Calculated properties

Crystal, Symmetry, System, Method, Mean NN distance [Å], Slab thickness d between the centres of the outermost atoms [Å], Smallest interatomic separation [Å]
AgAl, C2/m, "(100) surface, 12.2 Å film", r²SCAN, 2.740, 10.25, 2.667